DFT results

At the r2SCAN+rVV10 level, RbAgHfSeS2 in P21/m shows an enthalpy of formation of -1.3 eV atom⁻¹.
At the DFT (r2SCAN) level, Sr2Mg6RhIr in Fm-3m shows a principal component of the electric field gradient at the iridium site of 0.00 ×10²¹ V/m².
At the DFT (r2SCAN) level, Cu2Zn in Cmmm shows a product of resistivity and electron mean free path along the least favourable axis of 8.27 ×10⁻¹⁶ Ω m².
According to DFT (r2SCAN), CoPtSi4 in R-3m has a bulk modulus B of 179 GPa.